DFT results

Compound & Space group & Case & Functional & Remark & Result \\
\hline
calcite-type CrBO$_3$ & - & neutral Cr-on-B antisite, supercell size: 40 atoms & DFT-PBEsol & - & mean radial shift ⟨Δr⟩ of the defect's first neighbours (negative if inward) 0.202 angstrom; greatest distance moved by any host atom 0.227 angstrom \\
MoVS$_3$Se & P3m1, No. 156 & P incorporated on the Se sublattice, 1/4 substitution & SevenNet-0 (machine-learned potential) & doubtful: it includes the strain energy of another functional's geometry & substitution energy 0.5 eV \\